Computed values

When L12 PtNi3 (alternating spin-up and spin-down (111) planes) is calculated with BLYP+SOC, the magnetic moment is 0.00 μ_B/atom. As measured, PtNi3 (Cu3Au type (L1_2), ordered, Pm-3m) has a saturation moment per atom of 0.38 μB (annealed, ordered; extrapolated to 0 K).
When CaCo7O12 (calcium cobalt oxide) in Im-3, cubic is calculated with HLE17 (remark: not the ground state), the magnetic moment is 0.64 μ_B/atom.
We ran PBEsol on the Ru-Co compound Ru5Co7 in P3m1, trigonal and found that its magnetic moment is 0.84 μ_B/atom.
When Mg4CuO5 in Immm is calculated with PBEsol, the magnetic moment is 0.09 μ_B/atom.
When MgVGaO4 (magnesium vanadium gallium oxide) in Imma, orthorhombic is calculated with r²SCAN, the magnetic moment is 0.29 μ_B/atom.
When VSe in P63/mmc (+1% biaxial strain in the (0001) plane) is calculated with TASK (remark: not the ground state), the magnetic moment is 1.50 μ_B/atom.
When MgCdCo2Te4 (magnesium cadmium cobalt telluride) in I-4m2, tetragonal is calculated with BEEF-vdW, the magnetic moment is 0.24 μ_B/atom.
We ran PBEsol+SOC on NaAc2FeSe6 (sodium actinium iron selenide) in Fm-3m, cubic and found that its magnetic moment is 0.24 μ_B/atom.
When Fe2Co4Si3Ge in Pmm2 (+1% uniaxial strain along [001]) is calculated with PBEsol, the magnetic moment is 0.44 μ_B/atom.
We ran r2SCAN-L on the Ni-Ag-Ir compound NiAgIr6 in P4/mmm, tetragonal (in the PtAgIr6 lattice) and found that its magnetic moment is 0.47 μ_B/atom.
We ran r²SCAN on Sr2Mn4Si3Ge in Amm2 and found that its magnetic moment is 0.90 μ_B/atom.
We ran TPSS on Heusler MnRh2Si and found that its magnetic moment is 1.19 μ_B/atom.
When Ti2MnAu9 in P4/mmm is calculated with LDA, the magnetic moment is 0.61 μ_B/atom.
We ran WC on Fe2B (iron boride) in I4/mcm, tetragonal (ε_biax = +2.4% in the (001) plane) and found that its magnetic moment is 1.13 μ_B/atom. When unstrained Fe2B (Al2Cu type, I4/mcm) is measured, the saturation moment per atom is 1.28 μB (bulk magnetic measurements).
We ran PBEsol on the Mn-Fe-Al compound MnFe3Al4 in P4/mmm, tetragonal and found that its magnetic moment is 0.48 μ_B/atom.
When Ti2V3N5 in P-6m2 is calculated with N12-SX, the magnetic moment is 0.20 μ_B/atom.
When CoIn3Ni4 in P4/mmm is calculated with PBEsol, the magnetic moment is 0.26 μ_B/atom.
We ran MS0 on TiMnFe4 in F-43m (+3.38% shear strain between [001] and [110]) (remark: doubtful) and found that its magnetic moment is 1.70 μ_B/atom.
We ran rVV10 on YFeC2 (yttrium iron carbide) in P4/nmm, tetragonal (in the LuFeC2 lattice) and found that its magnetic moment is 0.22 μ_B/atom.
When the Mn-Co-Pt compound MnCo2Pt9 in P4/mmm, tetragonal is calculated with TM, the magnetic moment is 0.82 μ_B/atom.
We ran WC on Co2V2O7 (cobalt vanadium oxide) in C2/c, monoclinic and found that its magnetic moment is 0.55 μ_B/atom.
We ran r²SCAN on LiTi3O6 (lithium titanium oxide) in Cm, monoclinic and found that its magnetic moment is 0.10 μ_B/atom.
We ran r²SCAN on the Ti-Cu-Pt compound Ti5Cu4Pt in P4/mmm, tetragonal and found that its magnetic moment is 0.42 μ_B/atom.
When VSSe in Cm, monoclinic is calculated with BEEF-vdW, the magnetic moment is 0.30 μ_B/atom.